Calculated properties

ferroelectric NbLiO3 (R3c)
functional: HSE06@PBE
computed VBM–CBM gap: 5.5 eV
measured: optical gap 3.9 eV (single crystal)

SnPb4Se3Te2 (Cm)
functional: PET-OMAD-S (machine-learned potential)
lowest q = 0 optical phonon frequency ν_opt (minus sign if imaginary): 26.57 cm⁻¹

Pb7S4Se3 (R3m)
functional: SCAN
remark: doubtful
electron effective mass: 0.15 m_e

Li2ClBr (Amm2)
functional: AM05
V/N: 21 Å^3/atom